DFT results

r²SCAN+rVV10 run on SiO2(101) (α-cristobalite, single SiOH: 4.9 nm⁻²), C atom (in CH5AlN; bonded to 3 H and Al) of the adsorbed product of the step O-AlMe2* + NH3 → O-AlMe(NH2)* + CH4 (earlier: AlMe3 monomer binds at O-H and loses Me as CH4), adsorption density 0.61 nm⁻² (remark: the product may have lower forms) finished: C-H bond length (min) = 1.09 Å, max. C-H bond distance = 1.10 Å, internuclear distance of the carbon-aluminum bond = 1.94 Å, perpendicular height above the outermost heavy atom of the adsorbate-free substrate = 2.2 Å
r²SCAN+rVV10 run on amorphous InGaZnO4 with 6.9 OH per nm², C atom (in C2H6Al; bonded to 3 H and Al; one of 2 alike) of the adsorbed product of the step O-H* + AlMe3 → O-AlMe2* + CH4, coverage 0.86 per nm² (remark: one small patch, and a learned potential made the glass; the surface is metastable, as it has a lower form; the product may have lower forms) finished: C-H bond length (min) = 1.09 Å, max. C-H bond distance = 1.10 Å, internuclear distance of the carbon-aluminum bond = 1.96 Å, perpendicular height above the outermost heavy atom of the adsorbate-free substrate = 1.8 Å
r²SCAN+rVV10 run on O(2×1)/Mo(110) with threefold-hollow adsorption at θ_O = 0.5, C atom (bonded to 3 H and N; one of 8 alike) of intact adsorbed Hf(NMe2)4, adsorption density 0.89 nm⁻² (remark: partly dissociated, with a bond stretched by over 18%; at best metastable, as a reacted form is lower) finished: C-H bond length (min) = 1.09 Å, max. C-H bond distance = 1.10 Å, internuclear distance of the carbon-nitrogen bond = 1.45 Å, perpendicular height above the outermost heavy atom of the adsorbate-free substrate = 4.6 Å
r²SCAN+rVV10 run on pristine Ir(111), C atom (bonded to 3 H and C) of intact adsorbed (1,3-cyclohexadiene)(methylcyclopentadienyl)iridium, adsorption density 0.98 nm⁻² (remark: partly dissociated, with a bond stretched by over 18%) finished: C-H bond length (min) = 1.09 Å, max. C-H bond distance = 1.10 Å, interatomic distance between bonded C atoms = 1.49 Å, perpendicular height above the outermost heavy atom of the adsorbate-free substrate = 3.0 Å
r²SCAN+rVV10 run on hydroxyl-terminated α-Al2O3(0001) at a bridging OH coverage of 15.3 nm⁻², C atom (in CH4Al; bonded to 3 H and Al) of reacted AlMe (turned into CH4Al (with H from the slab, on O)), adsorption density 0.73 nm⁻² (remark: other products may be lower) finished: C-H bond length (min) = 1.09 Å, max. C-H bond distance = 1.10 Å, internuclear distance of the carbon-aluminum bond = 1.97 Å, perpendicular height above the outermost heavy atom of the adsorbate-free substrate = 2.7 Å
r²SCAN+rVV10 run on bare TiN(100) surface, C atom (bonded to 3 H and Si; one of 3 alike) of intact adsorbed SiMe3(NMe2), adsorption density 0.86 nm⁻² finished: C-H bond length (min) = 1.09 Å, max. C-H bond distance = 1.10 Å, internuclear distance of the carbon-silicon bond = 1.87 Å, perpendicular height above the outermost heavy atom of the adsorbate-free substrate = 2.9 Å
r²SCAN+rVV10 run on bare NiSi(010), in the setting Pnma, whose b is the shortest axis, C atom (bonded to 3 H and C; 3.0 Å above the adsorbate-free surface's top heavy atom; one of 2 alike) of intact adsorbed AlEt3, coverage 0.89 per nm² (remark: the thin slab distorts; the surface is metastable, as it has a lower form; at best metastable, as a reacted form is lower) finished: C-H bond length (min) = 1.09 Å, max. C-H bond distance = 1.10 Å, interatomic distance between bonded C atoms = 1.53 Å
r²SCAN+rVV10 run on dimerized Si(100) (2×1) with a monolayer of H, one on each dimer atom, C atom (in C6H18N3Sn; bonded to 3 H and N; one of 6 alike) of the adsorbed product of the step Si-H* + Sn(NMe2)4 → Si-Sn(NMe2)3* + HNMe2, adsorption density 0.85 nm⁻² (remark: the product may have lower forms) finished: C-H bond length (min) = 1.09 Å, max. C-H bond distance = 1.10 Å, internuclear distance of the carbon-nitrogen bond = 1.45 Å, perpendicular height above the outermost heavy atom of the adsorbate-free substrate = 4.5 Å